Simulation summary

tetragonal BaMg4GeSi2 in No. 123; GGA-PBEsol; formation energy: -0.36 eV/atom
hexagonal KBrF2 in No. 194; HSE; formation energy: -1.81 eV/atom
monoclinic In2Al2Te3S3 in No. 8; PET-MAD-S 1.6+D3(BJ) (machine-learned potential); formation energy: -0.68 eV/atom
orthorhombic Hf3NbC2N2 in No. 65; GGA-PBEsol; formation energy: -1.34 eV/atom